## Cu2ZrSiS5 (space group C2), P on S's site
the study of a defect in DD-RSH-CAM (with r2SCAN's lattice and size correction) results
E_C − E_D (DD-RSH-CAM): 1.33 eV
defect acceptor level above the VBM (DD-RSH-CAM): 1.26 eV
depth of the deepest CTL from the closest band edge (DD-RSH-CAM functional): 1.04 eV

## Sc3TiAs4 (space group Cmmm), (100) face
r2SCAN meta-GGA results
remark: on the ScTiAs2 side of (100), next to As and Ti
energy barrier for H2 dissociation from the molecularly adsorbed state (r²SCAN): 1.49 eV
r2SCAN activation energy for H2 dissociation from the gas phase: 1.31 eV
E_FS(H2 dissociation, adjacent fragments, r²SCAN): 1.17 eV
transition-state (TS) energy for H2 splitting at the r2SCAN level: 1.31 eV

## NaBaBe3As3 (space group P4/nmm)
r2SCAN+rVV10 results
weighted surface energy of the Wulff shape: 0.56 J/m2
Wulff area fraction of the main facet family: 39 %
flatness of the equilibrium crystal shape: 1.86
elongation of the crystal's equilibrium form: 1
ECS sphericity: 0.87
energy of formation for a particle 5 nanometres in size: -0.598 eV atom⁻¹

## Zr2GaN (space group P63/mmc), neutral N vacancy, N-rich
r2SCAN meta-GGA results
E_f: 4.8 eV